Computed values

Within r2SCAN, an interstitial Mg atom in luzonite-type Ga0.75Al0.25As (ordered alloy) is found to have a Bader charge of the Mg atom (defect charge +2) of 1.65 e. A neutral Mg atom on In's site in clean InAs (110) (surface supercell of 1.57 nm²) was studied in r2SCAN+rVV10, where its Bader charge of the Mg atom (in the top atomic layer) equals 1.55 e, its Bader charge of the Mg atom (in the second atomic layer) equals 1.58 e, its Bader charge of the Mg atom (in the third atomic layer) equals 1.59 e, its Bader charge of the Mg atom (in the fourth atomic layer) equals 1.59 e and its Bader charge of the Mg atom (in the sixth atomic layer) equals 1.59 e.